Simulation summary

Crystal, Symmetry, Method, Result
RhBa5Sb2, Pbam, r2SCAN+rVV10, V/N 38.4 Å^3/atom
CsK3Cd2Pb2, Pm, r2SCAN + SOC, r²SCAN energy gap with spin-orbit interaction 0.20 eV